DFT results

[HSE06+BSE] monoclinic K₄HClBr₂ in #10, (001) biaxial strain, ε = +2.25%: binding energy E_b of the lowest-energy direct exciton = 1.541 eV, excitation energy of the lowest-lying bright excitonic state = 3.414 eV, refractive index at 589 nm including excitonic effects = 1.861
[HSE06+BSE] monoclinic RbAsF₄ in #5: binding energy E_b of the lowest-energy direct exciton = 2.245 eV, excitation energy of the lowest-lying bright excitonic state = 4.052 eV, refractive index at 589 nm including excitonic effects = 1.615
[HSE06+BSE] quartz (SiO₂) in #154: binding energy E_b of the lowest-energy direct exciton = 1.322 eV, refractive index at 589 nm including excitonic effects = 1.587 [lab value: exciton binding energy 0.6 eV (α-quartz, single crystal, approximate, absorption edge minus first exciton peak), refractive index 1.54 (quartz, rounded)]
[HSE06+BSE] LaGe2NbO8 in I-4m2 (remark: doubtful): binding energy E_b of the lowest-energy direct exciton = 0.763 eV, refractive index at 589 nm including excitonic effects = 2.241
[HSE06+BSE] thortveitite (Sc₂Si₂O₇): binding energy E_b of the lowest-energy direct exciton = 1.167 eV, excitation energy of the lowest-lying bright excitonic state = 5.793 eV, refractive index at 589 nm including excitonic effects = 1.906 [lab value: refractive index 1.793 (thortveitite, single crystal, at 589 nm, middle principal value)]
[HSE06+BSE] trigonal LiTlZrF₆ in #149, (0001) biaxial strain, ε = +3%: binding energy E_b of the lowest-energy direct exciton = 2.049 eV, excitation energy of the lowest-lying bright excitonic state = 4.987 eV, refractive index at 589 nm including excitonic effects = 1.684
[HSE06+BSE] monoclinic NaLi₃Be₂S₄ in #8: binding energy E_b of the lowest-energy direct exciton = 0.538 eV, excitation energy of the lowest-lying bright excitonic state = 4.692 eV, refractive index at 589 nm including excitonic effects = 2.291
[G0W0+BSE] trigonal Mg₂SiO₄ in #164, (0001) biaxial strain, ε = +0.5%: binding energy E_b of the lowest-energy direct exciton = 0.767 eV, refractive index at 589 nm including excitonic effects = 1.668 [lab value: unstrained Mg2SiO4 (olivine): refractive index 1.651 (at 589 nm, mean index)]